Computed values

| compound | symmetry | case | theory | calculated band-gap energy [eV] | experimental value |
|---|---|---|---|---|---|
| SnHfO4 | No. 115 | - | revPBE | 1.76 | - |
| KNaNb2O6 | R3m | - | HSE06@PBE | 4.23 | - |
| NaI | Fm-3m | - | GW (G0W0 from PBE) | 5.48 | band gap = 5.8 eV |
| ZnCdMgTe3 | No. 156 | - | HSE06@PBE | 1.81 | - |
| magnesium metasilicate | No. 44 | initially of Imm2 symmetry | PBE | 4.68 | MgSiO3 (enstatite, Pbca): band gap = 8.8 eV (300 K, normal-incidence specular reflectance) |
| WTi3O8 | P2/m | +1.5% shear strain between [010] and [001] | PBEsol | 0.00 | - |
| zinc silicon nitride | No. 160 | -0.8% isotropic strain within the (0001) plane | PBE0@PBE | 2.78 | - |
| Ga2AlAs3 | Cm | -1% uniaxial strain along [100] | HSE06@PBE | 1.15 | - |